A neutral Sn vacancy in MnSn2SbO8 (Cmmm) (24-atom cell) was studied in AM05, where its N(E) within ~0.4 eV of EF equals 0.273 states/eV per atom, its spin polarisation of the electronic states near the Fermi level equals 31.29 %, its net μ_spin per cell equals 3.262 μB and its maximum local spin moment equals 2.481 μB.
Within DFT-PBEsol, Be substituting for Si in Bi4Si3O12 (I-43d) (1 in 6) (remark: doubtful: the moment doesn't fit the electron count, so bands are partly filled on this k-mesh) is found to have a net μ_spin per cell of 0.989 μB and a maximum local spin moment of 0.088 μB.
The (010) surface of CoPt3Ni2 (C2/m) (8.0 Å film) was studied in DFT-PBEsol, where its calculated energy band gap equals 0.00 eV.
NiPt2Co2Fe5 (No. 99) was studied in DFT-PBEsol, where its enthalpy of formation equals -0.07 eV/atom.
an orthorhombic antiperovskite Ba3GeO(001) slab (7.4 Å thick) was studied in DFT-r2SCAN, where its ionization potential equals 1.81 eV.
Within rev-vdW-DF2, Be3Se2S (No. 12) is found to have a directional harmonic mean hole mass ⟨1/mh*⟩⁻¹ of 0.596 m_0, a Hill shear modulus of 21.02 GPa, a modulus of elasticity (Hill average) of 53.12 GPa, an ω_max(Γ) of the simulation cell of 582.0 cm⁻¹, a mixing energy relative to BeSe and BeS in the P-3m1 structure of 2.891 meV/atom and a Voigt-Reuss-Hill Poisson ratio ν_VRH of 0.264.
Within DFT-PBEsol, the (0001) surface of Pt3In (P63/mmc) (11.5 Å film) is found to have an E_vac − EF of 5.17 eV.
Within DFT-r2SCAN, GaAgAu2Sc4 (No. 166) is found to have a N(E) within ~0.2 eV of EF of 0.641 states/eV per atom.
Neutral Mg_Pt in InPtMg2Sr (No. 107) (25 atoms per supercell) was studied in HSE03, where its N(E) within ~0.4 eV of EF equals 0.491 states/eV per atom.
Within DFT-r2SCAN, neutral F_i in TiHfSr2O6 (No. 12) (30 atoms per supercell) is found to have a max. displacement of host atoms of 1.931 angstrom.
Within DFT-PBEsol, TiV5Co5Ir (Cm) is found to have an enthalpy of formation of -0.18 eV/atom.
Within DFT-r2SCAN, neutral O_i in PtLa4 (No. 87) (25-site supercell, all Δμ = 0 relative to the elemental phases) is found to have a defect formation energy of -5.60 eV.
Neutral O_i in Al3In4P7 (No. 160) (42-site supercell, all Δμ = 0 relative to the elemental phases) was studied in DFT (LDA) (remark: doubtful: it includes the strain energy of another functional's geometry), where its defect formation energy equals -2.94 eV.
Within DFT-r2SCAN, neutral V_Co (next to 9 Co and 3 Zn) in ZnCo3 (No. 187) (36 atoms per supercell) is found to have an average nearest-neighbor outward relaxation at the defect site of -0.041 angstrom and a max. displacement of host atoms of 0.056 angstrom.
Within DFT-r2SCAN, Nb4VIr5 (P4/mmm) is found to have a unit cell dimension a of 2.845 angstrom, a length of lattice vector c of 19.02 angstrom, a density of 14.93 g cm⁻³, a mean nearest-neighbour (NN) spacing of 2.737 angstrom and a closest atom–atom distance of 2.607 angstrom.
Within DFT-r2SCAN, an AlIn4N5(010) slab (No. 8) (3.4 Å thick) (remark: doubtful: the cells may differ in a second way, such as a distortion that only some of them made, so their differences needn't come from the stated change) is found to have an ionization potential of 5.20 eV.
Neutral V_Zn in ZnK2Cs2Sb2 (No. 166) (28-site supercell, all Δμ = 0 relative to the elemental phases) was studied in DFT-r2SCAN, where its defect formation energy equals 1.25 eV.
Within DFT-HSE06, a CoNb(10-10) slab (No. 194) (4.3 Å thick) is found to have a calculated energy band gap of 0.00 eV.
a Ni4CaSi2(001) slab (No. 136) (5.4 Å thick) was studied in DFT-PBEsol, where its E_surf equals 2.00 J/m2.
Within DFT-PBEsol, Al_Zn in ZnAuTi4C2 (No. 187) (sublattice concentration 1/4) is found to have a N(E) within ~0.4 eV of EF of 0.687 states/eV per atom.
a PdBaGe(001) slab (No. 198) (13.5 Å thick) was studied in DFT-HSE06, where its N(E) within ~0.2 eV of EF equals 0.403 states/eV per atom.
Within DFT-PBEsol, Sr substituting for Y in YNi2Zn3 (P6/mmm) (1 in 6) is found to have a N(E) within ~0.4 eV of EF of 0.586 states/eV per atom.
Within DFT-r2SCAN, Cd_Al (next to 6 Al, 4 Pt and 4 Rh) in Al3NiPtRh (No. 99) (sublattice concentration 1/12) is found to have a unit cell dimension a of 2.935 angstrom, an average of the 14 shortest interatomic distances from the doping site of 2.864 angstrom and a per-atom volume change ΔV/V0 of 2.125 %.
Within r2SCAN+D3(BJ), Hf4S3Se5 (P3m1) is found to have a unit cell dimension a of 3.709 angstrom and a length of lattice vector c of 24.32 angstrom.
double perovskite OsScCa2O6 was studied in DFT-PBEsol (remark: not the ground state; doubtful: two programs disagree under PBEsol), where its maximum local spin moment equals 1.223 μB.
Rb2PuO2Br4 (C2/m) was studied in MACE-MPA-0 (machine-learned potential), where its volume per atom equals 36.1 Å³ per atom.
W3V2Ti2 (No. 166) was studied in DFT-PBEsol, where its bulk modulus B0 equals 220 GPa.
Within DFT-HSE06, RuPSe (No. 14) is found to have a calculated energy band gap of 0.81 eV.
Within DFT-r2SCAN, SnInAg3AuNi6 (No. 156) is found to have a Debye temperature (elastic) of 280.5 K.
A sheet of Sb4S3Te3 (P2/m) (1 layer) was studied in r2SCAN+D3(BJ), where its mean nearest-neighbour (NN) spacing equals 2.754 angstrom, its thickness d from the bottommost to the topmost atom equals 7.730 angstrom, its unit cell dimension a equals 4.070 angstrom and its b equals 6.937 angstrom.
Within HISS, a TiNb2HfO8(010) slab (No. 44) (10.1 Å thick) is found to have a calculated energy band gap of 0.00 eV.
a NiRhCaSi2(100) slab (No. 119) (5.9 Å thick) was studied in DFT-HSE06 (remark: doubtful: it includes the strain energy of another functional's geometry), where its E_surf equals 1.48 J/m2.